DFT results

Formula & Case & Functional & Remark & Result \\
\hline
ZB InP & nitrogen-vacancy pair (NP–VP), charge -1, atom: N with 4 In at 2.22 to 2.28 Å, part of the defect & r²SCAN & - & ground-state q$_{Bader}$(N) -1.27 e \\
0.5 ML O(3-fold hollow)/W(110)-(2×1) & N atom (in C2H6N; bonded to 2 C, and to 2 W of the surface) of the adsorbed product of the step Hf(NMe2)4 → Hf(NMe2)3* + NMe2*, coverage 0.88 per nm² & r2SCAN on r2SCAN+rVV10 geometries & the product may have lower forms & Bader atomic charge q(N) in the electronic ground state -1.20 e; N Bader charge (core-hole state, incl. hole charge) -1.18 e; increase in the adsorbate's Bader electron population with the core hole (an overestimate of the charge transfer) 0.58 \\
clean (10$\bar{1}$0)-oriented AlN surface & surface N atom (bonded to 3 Al, and to Si of the adsorbate; 0.1 Å above the adsorbate-free surface's top heavy atom) beside reacted SiH3(NMe2) (split into C2H8NSi (on Al and N) and H (on Al)), coverage 1.08 per nm² & r2SCAN on r2SCAN+rVV10 geometries & other products may be lower & Bader atomic charge q(N) in the electronic ground state -2.39 e; N Bader charge (core-hole state, incl. hole charge) -1.78 e \\
a-InGaZnO$_{4}$ functionalized with OH at 6.9 groups/nm² & N atom (in C12H33N4Zr; bonded to H, 2 C and Zr) of reacted Zr(NEtMe)4 (turned into C12H33N4Zr (with H from the slab, on Ga and O)), coverage 0.43 per nm² & r2SCAN on r2SCAN+rVV10 geometries & one small patch, and a learned potential made the glass; the surface is metastable, as it has a lower form; other products may be lower & Bader atomic charge q(N) in the electronic ground state -1.19 e; N Bader charge (core-hole state, incl. hole charge) -1.20 e; increase in the adsorbate's Bader electron population with the core hole (an overestimate of the charge transfer) 0.10 \\